1. free-standing (001) slab of monoclinic (P21/c) Hf0.5Zr0.5O2 with 6 cation layers, Hf/Zr planar ordering, 2×1 surface supercell, bare, 2 Dy_Hf and 1 V_O per 53 Å² cell, dopants in the second cation layer at the face that was at the lower vacuum level before doping: r2SCAN+rVV10 (remark: not checked against measurements) average effective coordination number of Dy 5.85, average bond length around dysprosium 2.232 Å, average Bader charge of Dy 2.09 e, shortest Dy–Dy distance 3.57 Å, nearest oxygen vacancy–dysprosium distance 2.00 Å, mean Δ(bond vector) far from dopants 0.06 Å